Computed values

Crystal, Symmetry, Case, Functional, "Nearest-neighbour Si–Se distance, charge state -1 [Å]", off-centre displacement of the Si atom at charge -1 [Å], "Nearest-neighbour Si–As distance, charge state -2 [Å]", off-centre displacement of the Si atom at charge -2 [Å]
monoclinic arsenic(III) selenide, P21/c, "Si substitutional on Se (Si(Se)), 4e position, CN = 2 (As), average neighbour distance 2.43 Å", HSE06, 2.39, 0.21, 2.39, 0.68